At the r2SCAN level, the (101) surface of ZnPdO2 in P42/mmc (remark: may be polar) shows a γ$_{surf}$ of 1.41 J/m². According to r2SCAN, the (20$\bar{2}$1) face of hexagonal Zn$_2$PtTa$_4$ in P6$_2$22, #180 has a γ$_{surf}$ of 2.47 J/m². At the r2SCAN level, the (11$\bar{1}$) face of monoclinic ZrAgCsS$_3$ in P2$_1$/m, #11 shows a γ$_{surf}$ of 0.34 J/m². At the r2SCAN level, the (10$\bar{1}$0) face of hexagonal CuCa$_3$Ba$_3$Sb$_2$ in P$\bar{6}$2m, #189 shows a γ$_{surf}$ of 0.53 J/m². At the vdW-DF3-opt2 level, the (0001) face of trigonal Ti$_2$Al$_2$S$_7$ in P$\bar{3}$m1, #164 shows a γ$_{surf}$ of 0.16 J/m². According to r2SCAN, the (10$\bar{1}$1) face of hexagonal PtSc$_3$ in P6$_3$/mmc, #194 (remark: perhaps lowered by a distortion) has a γ$_{surf}$ of 1.28 J/m². According to r2SCAN, the (101) face of orthorhombic ScYS$_3$ in Pnma, #62 has a γ$_{surf}$ of 0.77 J/m². According to r2SCAN, the (11$\bar{2}$5) face of hexagonal W$_3$ScN$_6$ in P6$_3$/mcm, #193 has a γ$_{surf}$ of 1.06 J/m².